{"compound": "hexagonal silver tantalum niobium sulfide Ag₂TaNbS₄", "space_group": "P6̄m2, hexagonal", "method": "r2SCAN meta-GGA", "energy of formation [eV/atom]": -0.92}